DFT results

Au4Ag2Li2Cd in C2/m by LDA (remark: doubtful: it includes the strain energy of another functional's geometry) -> formation energy referenced to the C2/m phases of Au4Ag2Li3 and Au4Ag2Cd3 -10.22 meV per atom